formula  symmetry  case  functional  remark  result
methylated a-SiO2 (SiOCH model, 2.8 Si-CH3/nm², 1.4 OH/nm²) after the reaction O-H* + MoF6 → O-MoF5* + HF  -  H2 adsorbed, 1.45 nm² supercell, gas pressure 10 Pa  transition-state theory on ωB97M-V//r2SCAN+rVV10  not checked against measurements; one patch of a glass that a learned potential made; the slab may have a lower form  log10 θ_mol,eq (fractional, non-reactive) at 250 °C -7.0
TaC  Fm-3m  interstitial Mn  optB86b-vdW on r2SCAN geometries  -  local magnetic moment on Mn 0.68 μ_B
a-SiCN:H with 39 at.% H (modeled as Si36N22C28H54)  -  reaction Si-N + HBr → Si-Br + H-N of one molecule with one Si-N bond, one representative bond, length 1.77 Å, reacting Si center with 1 N and 3 C neighbors, departing N with 3 Si at 113° and 119° relative to the bond  r2SCAN+rVV10  this method missed its lab check on reaction energies; the glass is a bond-switching model  Δ_rE relative to the infinitely separated molecule and glass, negative if exoergic 0.77 eV
α-gallium nitride  -  nearest-neighbor V_Ga–H_i pair, charge +1, spin 3/2, about Cs symmetry, nucleus: Ga with 4 N at 1.93 to 1.94 Å, 1.94 Å from the atom with the most spin, mean of 2 alike, the lower in isotropic coupling's size of 2 such  DD-PBE0 on HSE06 geometries  a state with opposed spins is lower; the ground state is unsure  ⁶⁹Ga quadrupolar coupling constant C_Q 11.2 MHz; site spin magnetisation (Voronoi-cell integration) -0.004 electrons
dissociative electron ionisation of an isolated CFBr molecule giving neutral CF, Br⁺ and 2 outgoing electrons  -  -  ωB97M-V//ωB97X-D3(BJ)  -  thermochemical onset at 0 K 14.36 eV
a parallel bilayer of MoSe2 sliding from AbA BcB to AbA CaC stacking  -  under a vertical pressure of 0.5 GPa, sites lettered from the bottom, anions in capitals  LDA  not checked against measurements  single-layer 2D elastic constant C11 124.4 N/m; single-layer 2D elastic constant C12 26.0 N/m
bare C54-TiSi2(001)  -  reaction Mo(CO)6 → Mo(CO)5* + CO* (with further changes of bonds), 1.57 nm² cell  r2SCAN+rVV10  other bonds change too; the slab has a lower form  atoms-in-molecules (AIM) charge of the reacting Ti atom at the transition state 1.28 e; atoms-in-molecules (AIM) charge of the reacting Si atom at the transition state 0.56 e; atoms-in-molecules (AIM) charge of the reacting Mo atom at the transition state 1.23 e; atoms-in-molecules (AIM) charge of the reacting C atom at the transition state 0.58 e
adatom of S on the S face on free-standing monolayer WSSe (Janus 2H)  -  -  rev-vdW-DF2  -  stable charge state at midgap Fermi level 0.00 e
6-atom Sn nanocluster on the hydroxylated α-Al2O3(0001) surface carrying 15.3 bridging OH per nm²  -  adsorbed without reacting with the surface  PBEsol  the same calculation in r2SCAN+rVV10 missed its lab check; the flat form isn't level  energy of the heaped or upright form less the flat-lying form -1.08 eV
surface dissociation step AlClF2* + * → AlF2* + Cl* on Al/Ir-terminated IrAl(110)  -  -  rev-vdW-DF2  an earlier saddle may be higher  Al-Cl separation at the saddle point for the dissociating bond 3.00 Å; magnitude of the TS imaginary frequency with the slab atoms held fixed 28 cm⁻¹; total net Bader charge of the adsorbed species in the TS geometry -0.20 e; E_ZPE(TS) − E_ZPE(IS) -0.02 eV
CH3C(C)CH adsorbed on Si-terminated Mo3Si(110)  -  -  rev-vdW-DF2  -  net Bader charge of the adsorbate -1.96 e; ΔΦ (after minus before adsorption) at one adsorbate per 1.35 nm² -0.27 eV; top harmonic vibrational frequency of the adsorbed species 3043 cm⁻¹
bare Co(0001)  -  Cl atom (bonded to Mo, and to 3 Co of the surface; one of 2 alike) of intact adsorbed MoCl5, coverage 1.19 per nm²  PBEsol ΔSCF on r2SCAN+rVV10 geometries  its lab check passed, but had no case like this; at best metastable, as a reacted form is lower  chlorine 2p3/2 electron binding energy below the Fermi level after calibration against a single experimental peak 199.02 eV
pristine Ru(0001)  -  reaction Ru(EtCp)2 → C14H17Ru* + H* (by C-H scission; Ru(EtCp)2 = bis(ethylcyclopentadienyl)ruthenium) at a full inhibitor layer of iodoethane (bound by EtI → C2H4* + I* + ½ H2; 2.5 per nm²), less one molecule per cell,, 1.57 nm² supercell  rev-vdW-DF2//r2SCAN+rVV10  not checked against measurements  apparent activation energy relative to the separated reactants -0.74 eV; surface reaction barrier starting from the adsorbed state 0.25 eV; ΔE‡ shift of the TS level by the inhibitor (inhibited − uninhibited, best site on each) 1.10 eV; final-state energy with products adsorbed, relative to reactants at infinite separation -1.53 eV
amorphous InGaZnO4 (a-InGaZnO4)  -  Ga atom (neighbours O at 1.82, 1.85, 1.86 and 1.93 Å; nearest metal Zn at 2.88 Å; 4.16 Å from the defect) at an O vacancy (charge +1; the missing O was bonded to 2 In and 1 Ga; nearest metals Ga at 1.9 Å, In at 2.1 Å, In at 3.0 Å, Ga at 3.7 Å and Ga at 3.7 Å)  HSE06 on r2SCAN geometries  a learned potential made the glass; it may ionize in a larger cell; this form is never the stable one in HSE06  s-projected atomic spin population (PAW sphere) 0.008 electrons; p contribution to the atom's net spin in its projector augmented-wave (PAW) sphere 0.006 electrons; n_d↑ − n_d↓ in the atom's PAW sphere 0.001 electrons
Si0.5Ge0.5(100), with OH on each dimer's Si and H on its Ge, on alternate sides of the row, after replacing 1.6 OH per nm² by F  -  reaction OH(surface) + 1/2 F2(g) → F(surface) + 1/2 O2(g) + 1/2 H2(g), 1.23 nm² cell  HSE06//r2SCAN+rVV10  r2SCAN+rVV10 missed its lab check on metals; one random arrangement of the alloy  mean reaction energy between zero coverage and this coverage -0.71 eV
SnBr⁻ formation by gas-phase elimination of atomic I from SnBrI⁻  -  -  ωB97M-V//ωB97X-D3(BJ)  not checked against measurements  0 K dissociation energy 3.03 eV
gas-phase ligand exchange Pt(CH3)3Cp + AlH3 → PtH(CH3)2Cp + AlH2(CH3)  -  -  ωB97M-V//ωB97X-D3(BJ)  not checked against measurements  H(TS) − ΣH(isolated starting reactants) at 298 K for step 2 of 2 on the singlet path -14.8 kJ/mol
gas-phase reaction MoHCl3(PMe3)2 → MoCl2(PMe3)2 + HCl  -  -  ωB97M-V//PBE0-D3(BJ)  not checked against measurements; the products need a change of spin  enthalpy of activation at 298 K (one step) 171.9 kJ/mol; ΔG‡ (298 K, 1 bar), one step 169 kJ/mol; ΔG‡ (500 K, 1 bar), one step 167 kJ/mol; ΔG‡ (700 K, 1 bar), one step 167 kJ/mol
zinc sulfide (ZnS)  F-43m  1/2[1-10](111) slip, shuffle set, 2% biaxial tensile strain in the slip plane  r2SCAN  not checked against measurements  γ_us (normal and lateral relaxation) 883 mJ/m²; normalized displacement at the GSFE curve maximum, with sideways relaxation also allowed 0.5
O vacancy with added F near the interface of SiO2 on Si0.75Ge0.25(001) strained to Si  -  within non-crystalline SiO2, 1.8 Å from interface no. 1  HISS  one site in one model; the same calculation in HSE06 missed its lab check  thermodynamic charge-state transition energy (0/-1) from the valence band top of Si0.75Ge0.25 1.09 eV
initially bare rutile TiO2(110), after replacing 7.8 O per nm² by 2 Cl each  -  1.15 nm² cell  r2SCAN+rVV10  a rebuilt layer, which a real surface needn't reach; from a provisional projection; sensitive to the slab's thickness  mean ICOHP in the unmodified structure for the back bonds to O that remain intact when surface Ti binds 4 added Cl and is lifted -6.08 eV; ⟨ICOHP⟩ of intact Ti–O back bonds after modification (lifted surface Ti carrying 4 added Cl) -3.88 eV
second intermediate in the aqueous cleavage of the Si-Si bond of Si(SiH3)2(OH)-SiH3 (a cluster model of silicon) by F⁻  -  6 further explicit waters, etchant at 1 mol/L, associative path; at this point: with the bond broken and a new group on the center  ωB97M-V/SMD//B3LYP-D4  -  intrinsic atomic orbital (IAO) charge on the Si center 1.10 e; leaving-silicon IAO charge -0.18 e; Wiberg bond order of the new Si–F bond 0.59
silicon nitride (Si3N4)  -  recoil event initiated on the nitrogen sublattice, β-Si3N4, 182-atom supercell, T = 0 K, site not on a 3-fold axis, coordinated by 3 Si, initial velocity ≈3° from directly away from one bonded atom, 54° from the vector to a bonded atom and 93° from [0001], N lying 4.2 Å along and 0.2 Å off the recoil line  r2SCAN molecular dynamics  not checked against measurements; from the kinematics of one head-on collision with a free atom  threshold H ion energy for any lasting displacement damage 78.6 eV; threshold He ion energy for any lasting displacement damage 28.5 eV; threshold B ion energy for any lasting displacement damage 20.0 eV; threshold F ion energy for any lasting displacement damage 20.2 eV; threshold Ar ion energy for any lasting displacement damage 25.6 eV; threshold As ion energy for any lasting displacement damage 37.1 eV
shorted metal/Al0.86Sc0.14N/metal structure ((0001)-oriented wurtzite film, Ru(0001) electrodes)  -  8 cation planes across the film, ordered cation sublattice with zigzag chains of the minority species, film's in-plane lattice imposed on hcp Ru, abrupt interfaces and a single domain assumed  r2SCAN+rVV10  not checked against measurements  algebraically smaller principal strain of the electrode made commensurate with the film (compression negative) 3.4 %; maximum in-plane principal strain applied to the electrode to match the film (positive for tension) 3.7 %